scheelite-type rubidium perrhenate, +3% biaxial strain in (100), no Poisson relaxation
functional: GGA-PBEsol
remark: without LO-TO splitting
maximum zone-center phonon frequency (no LO-TO splitting): 976 cm⁻¹

PdGeS$_4$ (space group #10)
functional: DFT-LDA
remark: doubtful: it relaxed to a cell whose proportions differ from the given one's by over 8%
DOS within ~0.2 eV of E$_F$: 0.130 states/eV per atom

BiKSTe (space group #160), R3m site ordering, fraction of unlike pairs = 33%
functional: PET-OMAD-S+D3(BJ) (machine-learned potential)
cell volume per atom: 29 Å3/atom

MoCs$_2$Cl$_4$IBr (space group #107)
functional: BEEF-vdW
remark: doubtful: it includes the strain energy of another functional's geometry
E$_f$: -1.5 eV per atom